formula  case  theory  remark  ¹⁷O quadrupolar coupling constant C_Q [MHz]
amorphous InGaZnO4 (a-InGaZnO4)  O atom (bonded to 1 In, 1 Ga and 1 Zn; to 1 In, 1 Ga and 2 Zn without the defect; 2.57 Å from the defect) at an O vacancy (charge +2; the missing O was bonded to 1 In, 1 Ga and 1 Zn; nearest metals In at 2.1 Å, Zn at 2.2 Å, Ga at 2.4 Å, Zn at 2.9 Å and Zn at 3.0 Å)  LAK on r2SCAN geometries  such values missed their lab check; a learned potential made the glass  2.07